{"compound": "B11 TiAu(001)", "space_group": "P4/nmm, tetragonal", "method": "RPBE", "E_ads(S) from RPBE [eV]": -1.18}
{"compound": "Rh3Sb2Te6", "space_group": "R-3", "system": "(10-11) surface", "method": "RPBE", "E_ads(S) from RPBE [eV]": 0.25}